Computed values

Crystal & Symmetry & System & Theory & Remark & Result \\
\hline
monoclinic Zn$_2$Si$_2$PAs$_3$ & C2, #5 & (001) biaxial strain, ε = +1% & r²SCAN & - & maximum first-shell P–neighbour separation r$_{max}$ 2.377 Å; perpendicular strain ε$_⊥$ along the (001) normal -0.667 % \\
orthorhombic barium zincate & Cmcm, #63 & at 10 GPa & PBEsol & - & lowest ω$_{opt}$(Γ) (< 0 if imaginary) 96.90 cm^-1; orientation-averaged phonon thermal conductivity at room temperature 7.125 W/m-K; average κ$_L$ at room temperature (isotopically pure) 7.194 W/m-K \\
tetragonal Au$_2$PSe$_4$ & I$\bar{4}$2m, #121 & at the lattice parameters of Cu$_2$PSe$_4$ & HSE06 & - & average DOS within approximately ±0.2 eV of the Fermi level 0.618 states/eV per atom \\
orthorhombic mercuric sulfate & Pmn2$_1$, #31 & - & PBEsol & - & shear modulus (VRH average) 20.01 GPa; VRH-averaged elastic modulus E 54.58 GPa; ν$_{VRH}$ 0.364; longitudinal sound speed in the polycrystalline material 3.821 km s⁻¹; transverse wave speed c$_T$ in a polycrystalline solid 1.768 km s⁻¹ \\
rhombohedral CaBi$_2$S$_4$ & R$\bar{3}$m, #166 & - & r2SCAN+D3(BJ) & - & formation enthalpy -1.05 eV atom⁻¹ \\
Hg2AtBr3 & Cm & - & rVV10 & - & shear modulus (VRH average) 6.03 GPa; VRH-averaged elastic modulus E 15.76 GPa; highest phonon frequency at q = 0 for the cell used in the calculation 198.2 cm^-1; enthalpy of mixing ΔH$_{mix}$ from the Cmc21 end members HgAt$_2$ and HgBr$_2$ 2.173 meV atom⁻¹; ν$_{VRH}$ 0.307 \\
orthorhombic SrCd$_4$Se$_2$S$_3$ & Immm, #71 & - & r²SCAN & - & calculated lowest direct bandgap 1.144 eV \\
Ag2Ga3 & P-3m1 & - & PBEsol & - & V/N 18.3 Å³/atom \\
orthorhombic Zr$_3$PdAu$_5$Al$_3$ & Imm2, #44 & - & optB88-vdW & - & average DOS within approximately ±0.4 eV of the Fermi level 0.344 states/eV per atom \\
MoTlOCl4 & C2 & - & rVV10 & without LO-TO splitting & highest Γ-point phonon frequency 835 cm^-1 \\
Al2PAs & Pmc21 & on the lattice of Al2PSb & HSE06 & - & calculated lowest direct bandgap 2.333 eV \\
rhombohedral MgAgCl$_3$ & R$\bar{3}$, #148 & - & r2SCAN+D3(BJ) & - & V/N 21.9 Å³/atom \\